First-principles data

Task: estimate the ωB97M-V/C-PCM//B3LYP-D4 result for the NH₃-aided breaking of the Si-H bond of SiF₃-H by H2O under aqueous conditions (3 further explicit waters, etchant at 1 mol/L, associative path) (remark: this method missed its lab check).
Answer: Gibbs free energy of activation ΔG‡ at 25 °C for the greatest climb from the reactants or any previously reached minimum 94.3 kJ/mol and common logarithm of the transition-state theory (TST) rate per bond per second in 1 molar etchant at 25 °C -3.7